Task: estimate the r2SCAN+rVV10 result for CuLaP2Se6 (monolayer, CuInP2S6-type) (uniform polarization reversal at fixed lattice, starting with the dipole pointing up, s is the path length over all atoms) (remark: not checked against measurements).
Answer: energy relative to the starting structure at path length s = 0.27 Å 17.0 meV per 10-atom cell, energy relative to the starting structure at path length s = 0.55 Å 53.5 meV per 10-atom cell, energy relative to the starting structure at path length s = 0.86 Å 88.7 meV per 10-atom cell, energy relative to the starting structure at path length s = 1.18 Å 106.1 meV per 10-atom cell, energy relative to the starting structure at path length s = 1.46 Å 108.7 meV per 10-atom cell and energy relative to the starting structure at path length s = 1.74 Å 108.7 meV per 10-atom cell